First-principles data

Q: What does DFT (r2SCAN) give for CaO6PtTe in P-31c?
A: The principal EFG component Vzz at the O site is -13.4 ×10²¹ V/m², the O quadrupolar asymmetry parameter ηQ is 0.60, the abs(CQ) for O is 8.32 MHz and the position of the highest-frequency peak in the oxygen NQR spectrum is 2.35 MHz.

Q: What does DFT (r2SCAN) give for LaNiSi in P213?
A: The principal EFG component Vzz at the La site is -2.85 ×10²¹ V/m², the La quadrupolar asymmetry parameter ηQ is 0.00, the abs(CQ) for La is 14.2 MHz, the position of the highest-frequency peak in the lanthanum NQR spectrum is 3.04 MHz, the principal EFG component Vzz at the Ni site is 2.26 ×10²¹ V/m² and the Ni quadrupolar asymmetry parameter ηQ is 0.00.

Task: estimate the DFT (r2SCAN) result for Ru3Al2Ge in Cmmm.
Answer: principal EFG component Vzz at the Al site 0.35 ×10²¹ V/m², Al quadrupolar asymmetry parameter ηQ 0.98, abs(CQ) for Al 1.25 MHz, position of the highest-frequency peak in the aluminum NQR spectrum 0.330 MHz, principal EFG component Vzz at the Ge site -2.44 ×10²¹ V/m² and Ge quadrupolar asymmetry parameter ηQ 0.71

Task: estimate the r2SCAN+rVV10 result for Ac2Ba2S5 in Cmce.
Answer: principal EFG component Vzz at the Ba site -11.3 ×10²¹ V/m², Ba quadrupolar asymmetry parameter ηQ 0.92, abs(CQ) for Ba 64.5 MHz, position of the highest-frequency peak in the barium NQR spectrum 36.5 MHz, principal EFG component Vzz at the Ac site 8.27 ×10²¹ V/m² and Ac quadrupolar asymmetry parameter ηQ 0.66

Task: estimate the DFT (r2SCAN) result for FeNiP in I-4m2.
Answer: principal EFG component Vzz at the P site -0.94 ×10²¹ V/m² and P quadrupolar asymmetry parameter ηQ 0.00

Task: estimate the DFT (r2SCAN) result for NbNi14Si in P4/mmm.
Answer: principal EFG component Vzz at the Nb site -3.04 ×10²¹ V/m², Nb quadrupolar asymmetry parameter ηQ 0.00, abs(CQ) for Nb 23.5 MHz, position of the highest-frequency peak in the niobium NQR spectrum 3.92 MHz, principal EFG component Vzz at the Si site -0.40 ×10²¹ V/m² and Si quadrupolar asymmetry parameter ηQ 0.00

Task: estimate the DFT (r2SCAN) result for Cu2ZnSnS4 in P-42m.
Answer: principal EFG component Vzz at the Cu site 1.60 ×10²¹ V/m², Cu quadrupolar asymmetry parameter ηQ 0.42, abs(CQ) for Cu 8.51 MHz, position of the highest-frequency peak in the copper NQR spectrum 4.38 MHz, principal EFG component Vzz at the Zn site 0.36 ×10²¹ V/m² and Zn quadrupolar asymmetry parameter ηQ 0.00

Q: What does r2SCAN+rVV10 give for GeS4Sn2 in P2_1/m?
A: The principal EFG component Vzz at the Ge site is -2.15 ×10²¹ V/m², the Ge quadrupolar asymmetry parameter ηQ is 0.38, the abs(CQ) for Ge is 10.2 MHz and the position of the highest-frequency peak in the germanium NQR spectrum is 1.68 MHz.

Q: What does DFT (r2SCAN) give for CuS3ScSn in P2_1/m?
A: The principal EFG component Vzz at the Cu site is 2.33 ×10²¹ V/m², the Cu quadrupolar asymmetry parameter ηQ is 0.40, the abs(CQ) for Cu is 12.4 MHz, the position of the highest-frequency peak in the copper NQR spectrum is 6.35 MHz, the principal EFG component Vzz at the Sc site is -1.68 ×10²¹ V/m² and the Sc quadrupolar asymmetry parameter ηQ is 0.47.

Q: What does DFT (r2SCAN) give for HfN4Sr4 in P-1?
A: The principal EFG component Vzz at the Hf site is -16.6 ×10²¹ V/m², the Hf quadrupolar asymmetry parameter ηQ is 0.51, the abs(CQ) for Hf is 1352 MHz and the position of the highest-frequency peak in the hafnium NQR spectrum is 282 MHz.

Q: What does DFT (r2SCAN) give for F4MoO3Pb2 in Cc?
A: The principal EFG component Vzz at the Mo site is 5.87 ×10²¹ V/m², the Mo quadrupolar asymmetry parameter ηQ is 0.12, the abs(CQ) for Mo is 3.12 MHz and the position of the highest-frequency peak in the molybdenum NQR spectrum is 0.934 MHz.

Q: What does r2SCAN+rVV10 give for As2MnRa2 in Ibam?
A: The principal EFG component Vzz at the Ra site is -10.2 ×10²¹ V/m², the Ra quadrupolar asymmetry parameter ηQ is 0.26, the principal EFG component Vzz at the Mn site is -0.89 ×10²¹ V/m², the Mn quadrupolar asymmetry parameter ηQ is 0.02, the abs(CQ) for Mn is 7.12 MHz and the position of the highest-frequency peak in the manganese NQR spectrum is 2.14 MHz.

Task: estimate the r2SCAN+rVV10 result for CdCl6CsY in P312.
Answer: principal EFG component Vzz at the Cs site -4.42 ×10²¹ V/m², Cs quadrupolar asymmetry parameter ηQ 0.00, abs(CQ) for Cs 0.366 MHz, position of the highest-frequency peak in the cesium NQR spectrum 0.079 MHz, principal EFG component Vzz at the Y site -0.156 ×10²¹ V/m² and Y quadrupolar asymmetry parameter ηQ 0.00

Q: What does DFT (r2SCAN) give for Ag4BiSn3Sr2 in P-4m2?
A: The principal EFG component Vzz at the Sr site is 1.90 ×10²¹ V/m², the Sr quadrupolar asymmetry parameter ηQ is 0.30, the abs(CQ) for Sr is 14.0 MHz, the position of the highest-frequency peak in the strontium NQR spectrum is 2.31 MHz, the principal EFG component Vzz at the Bi site is -36.2 ×10²¹ V/m² and the Bi quadrupolar asymmetry parameter ηQ is 0.00.

Task: estimate the r2SCAN+rVV10 result for Ag3Br8MgNa3 in R-3m.
Answer: principal EFG component Vzz at the Na site -0.155 ×10²¹ V/m², Na quadrupolar asymmetry parameter ηQ 0.69, abs(CQ) for Na 0.390 MHz, position of the highest-frequency peak in the sodium NQR spectrum 0.210 MHz, principal EFG component Vzz at the Ag site 1.04 ×10²¹ V/m² and Ag quadrupolar asymmetry parameter ηQ 0.45

Task: estimate the DFT (r2SCAN) result for CsMoO4Rb in P2_1/m.
Answer: principal EFG component Vzz at the Cs site -2.32 ×10²¹ V/m², Cs quadrupolar asymmetry parameter ηQ 0.77, abs(CQ) for Cs 0.192 MHz, position of the highest-frequency peak in the cesium NQR spectrum 0.039 MHz, principal EFG component Vzz at the Rb site -4.53 ×10²¹ V/m² and Rb quadrupolar asymmetry parameter ηQ 0.71